Calculations on (21-31) twin in hcp Ru doped with Zn at the boundary (Ru substitutional site, 2.2 Å off the boundary plane, 1 solute/0.93 nm²) with r2SCAN (remark: this method missed its lab check) yield a solute binding energy relative to a substitutional site in bulk Ru, negative if bound of -0.53 eV.